Simulation summary

| Crystal | Space group | Theory | Remark | Result |
|---|---|---|---|---|
| Ru3Ge | P63/mmc | PBEsol | - | single-crystal elastic constant C44 10.25 GPa; Voigt-Reuss-Hill Poisson ratio ν_VRH 0.460 |
| Ti5Ga11 | P4mm | MACE-MPA-0 (machine-learned potential) | - | single-crystal elastic constant C44 55.31 GPa; Voigt-Reuss-Hill Poisson ratio ν_VRH 0.276 |
| CaHgBr2 | R-3m | LDA | doubtful: it relaxed to a cell whose proportions differ from the given one's by over 8% | single-crystal elastic constant C44 -1.28 GPa |
| Ta2Ni3Al | P63/mmc | EAM (force field) | - | single-crystal elastic constant C44 26.07 GPa; Voigt-Reuss-Hill Poisson ratio ν_VRH 0.376; longitudinal wave velocity of the polycrystalline aggregate 4.162 km s⁻¹; transverse sound velocity vt of the polycrystalline aggregate 1.857 km s⁻¹; Debye temperature from elastic constants 260.0 K |